DFT results

DFT-r2SCAN predicts that CdZn2F6 (C2/m) has a closest Zn–F contact distance of 1.97 Å and a closest Cd–F contact distance of 2.21 Å. DFT-r2SCAN gives NiPtZn (No. 38) a closest Ni–Pt contact distance of 2.56 Å, a closest Pt–Zn contact distance of 2.56 Å and a closest Ni–Zn contact distance of 2.60 Å. DFT-r2SCAN gives MgAl2O4 (P3m1) a closest Al–O contact distance of 1.81 Å and a closest Mg–O contact distance of 1.91 Å. DFT-r2SCAN gives Sc5Zr2 (C2/c) a shortest Sc–Sc distance of 3.12 Å and a closest Sc–Zr contact distance of 3.13 Å. DFT-r2SCAN predicts that CaGdAl3O7 (No. 4) has a closest Al–O contact distance of 1.73 Å, a closest Gd–O contact distance of 2.32 Å and a closest Ca–O contact distance of 2.37 Å. DFT-r2SCAN predicts that Ca6IrPt (No. 163) has a closest Ca–Ir contact distance of 2.78 Å and a closest Ca–Pt contact distance of 2.84 Å. DFT-r2SCAN gives Li3CdF6 (No. 146) a closest Li–F contact distance of 1.92 Å and a closest Cd–F contact distance of 2.12 Å. DFT-r2SCAN predicts that MgAu2In (No. 59) has a closest Mg–Au contact distance of 2.87 Å and a closest Au–In contact distance of 2.90 Å. DFT-r2SCAN gives Li3CuF7 (Cm) a closest Cu–F contact distance of 1.78 Å and a closest Li–F contact distance of 1.81 Å. DFT-r2SCAN gives NaBa4B10O18ClF2 (P21/c) a closest B–O contact distance of 1.35 Å, a closest Na–F contact distance of 2.26 Å, a closest Ba–F contact distance of 2.61 Å, a closest Ba–O contact distance of 2.65 Å and a closest Ba–Cl contact distance of 3.25 Å. DFT-r2SCAN gives MoCo3Ni12 (P4/mmm) a closest Co–Ni contact distance of 2.45 Å, a shortest Ni–Ni distance of 2.46 Å and a closest Mo–Ni contact distance of 2.49 Å. DFT-r2SCAN gives SrMg2Au2Ge2 (No. 166) a closest Au–Ge contact distance of 2.59 Å, a closest Mg–Au contact distance of 2.75 Å and a closest Sr–Ge contact distance of 3.31 Å.